Simulation summary

Compound & Symmetry & Case & Method & Remark & Result \\
\hline
Pb$_{2}$TiLiO$_{6}$ & R3 & +3% strain along [1$\bar{1}$00], no Poisson relaxation & HSE06 & - & density of states N(E) averaged over approximately E$_{F}$ ± 0.2 eV 0.183 states/eV per atom \\
RbTlCu4Cl4I2 & Pm & - & SG4 & doubtful & directionally averaged hole effective mass (harmonic mean) 6.793 m0 \\
β-SnSe & Cmcm & - & rVV10 & doubtful & electron band mass 0.09 m0 \\
Y6NbO12 & R-3 & - & r2SCAN & - & density of states N(E) averaged over approximately E$_{F}$ ± 0.4 eV 0.568 states/eV per atom \\